Calculations on NaLi2AgSr2S4 [Cm] with DFT (LDA) (remark: doubtful: it includes the strain energy of another functional's geometry) yield an energy of mixing from NaLi3Sr2S4 and NaAg3Sr2S4 in the Cm structure of -2.942 meV/atom.